Simulation summary

Cs2NaYBr6 in Fm-3m, on the lattice of Cs2NaYCl6 by DFT-PBEsol → computed smallest valence-to-conduction band gap at the same k-point 4.040 eV
VWHfC<sub>2</sub> in R3m by DFT-r2SCAN → lowest zone-center optical phonon frequency (negative if imaginary) 100.3 cm-1